Calculated properties

When CuCoCrF6 (P-31c) is calculated with r2SCAN+U, the other spins edge below the valence band top is 0.14 eV and the other spins edge above the conduction band bottom is 0.18 eV.

We ran DFT-r2SCAN on Sn4Pd3IrSc2 (P-4m2) and found that its electrons per atom (filled shells, Sc 3d) is 1.7, its band centre from the Fermi level (filled shells, Sc 3d) is -1.64 eV, its electrons per atom (filled shells, Pd 4d) is 9.3, its band centre from the Fermi level (filled shells, Pd 4d) is -3.58 eV, its electrons per atom (filled shells, Ir 5d) is 8.2 and its band centre from the Fermi level (filled shells, Ir 5d) is -2.85 eV.

When Ru3CoY2 (R-3m) is calculated with DFT-r2SCAN, the absorption of a small sphere in water (400 to 700 nm) is 12 μm²/μm³ and the absorption of a small sphere in water (700 to 1350 nm) is 2.6 μm²/μm³.

When Y8SiAs3Te4 (R-3m) is calculated with r2SCAN+rVV10 (remark: metallic, and in good metals electrons carry most of the heat), the bulk over shear modulus is 1.55, the longitudinal sound speed is 4.88 km/s, the transverse sound speed is 2.88 km/s, the mean sound speed is 3.19 km/s, the Debye temperature is 317 K and the minimum lattice thermal conductivity is 0.66 W/(m K).

We ran DFT-r2SCAN on AlZn4Ag7 (C2/m) and found that its colour CIELAB (L*) is 86, its colour CIELAB (a*) is 3, its colour CIELAB (b*) is 5 and its colour CIELAB (C*) is 5.

We ran DFT-r2SCAN on Ca2Ir2Ge (C2/c) and found that its elastic constant (C46) is 2.7 GPa.

We ran r2SCAN+rVV10 on C12H11CdCl2N5O3 (P-1) and found that its hole mass (at 30° from [11−1]) is 1.0 m_e and its hole mass (at 4° from [1−11]) is 4.3 m_e.

We ran r2SCAN+rVV10 on C7H6N2O3S2 (C2/c) and found that its volume is 10.2 Å³/atom.